DFT results

With r2SCAN+rVV10, we obtain for sodium and indium co-doped zinc blende ZnO, 16.7 at.% Na and 16.7 at.% In on the cation sublattice (unstressed, disorder represented by a single Zn$_{32}$Na$_{8}$In$_{8}$O$_{48}$ quasirandom cell) a mean atomic charge of Zn from Bader analysis of 1.27 e, a mean atomic charge of In from Bader analysis of 1.81 e, a mean atomic charge of Na from Bader analysis of 0.85 e and a mean atomic charge of O from Bader analysis of -1.29 e.
With r2SCAN+rVV10, we obtain for sodium and yttrium co-doped zinc blende ZnO, 16.7 at.% Na and 16.7 at.% Y on the cation sublattice (unstressed, disorder represented by a single Zn$_{32}$Na$_{8}$Y$_{8}$O$_{48}$ quasirandom cell) a mean atomic charge of Zn from Bader analysis of 1.26 e, a mean atomic charge of Y from Bader analysis of 2.14 e, a mean atomic charge of Na from Bader analysis of 0.85 e and a mean atomic charge of O from Bader analysis of -1.34 e.
With r2SCAN+rVV10, we obtain for cubic rocksalt (B1) ZnS with 33.3% magnesium substitution on the cation sublattice (unstressed, disorder represented by a single Zn$_{32}$Mg$_{16}$S$_{48}$ quasirandom cell) a mean atomic charge of Zn from Bader analysis of 1.05 e, a mean atomic charge of Mg from Bader analysis of 1.70 e and a mean atomic charge of S from Bader analysis of -1.27 e.
With r2SCAN+rVV10, we obtain for wurtzite ZnO with tin substituted on 2.08% of cation sites and a compensating cation-vacancy concentration of 2.08% of cation sites (unstressed, disorder represented by a single Zn$_{46}$SnO$_{48}$ quasirandom cell) a mean atomic charge of Zn from Bader analysis of 1.29 e, a mean atomic charge of Sn from Bader analysis of 2.43 e and a mean atomic charge of O from Bader analysis of -1.29 e.
With r2SCAN+rVV10, we obtain for layered hexagonal Zn$_{0.67}$Mg$_{0.33}$O with La donors on 12.5% of the cation sublattice and compensating metal-site vacancies on 6.25% of it, flat layers imposed (unstressed, disorder represented by a single Zn$_{23}$Mg$_{16}$La$_{6}$O$_{48}$ quasirandom cell) a mean atomic charge of Zn from Bader analysis of 1.28 e, a mean atomic charge of Mg from Bader analysis of 1.74 e, a mean atomic charge of La from Bader analysis of 2.05 e and a mean atomic charge of O from Bader analysis of -1.45 e.
Calculations on rock salt ZnS with Ca on 25% of the cation sites (stress-free, one quasi-random Zn36Ca12S48 cell) with r2SCAN+rVV10 yield a mean atomic charge of Zn from Bader analysis of 1.00 e, a mean atomic charge of Ca from Bader analysis of 1.50 e and a mean atomic charge of S from Bader analysis of -1.12 e.